Simulation summary

[DFT-r2SCAN] Pd₅SiSn (space group P4/mmm): bulk elastic modulus = 173 GPa
[DFT-r2SCAN] Sc2NiGe (space group P21/m), (012) surface, no spin: workfunction = 3.91 eV
[DFT-r2SCAN] GeMgN₄Sr₃ (space group Pnna): net magnetization = 0.00 μB/atom
[DFT-r2SCAN] Fe₄Zn (space group Fmmm) (remark: the magnetic order is undecided): maximum local moment m_max = 2.79 μ_B, saturation magnetization = 2.03 T, absolute spin polarisation at the Fermi level = 42 %, energy of the lowest non-ferromagnetic order relative to the ferromagnetic state = 3 meV per magnetic atom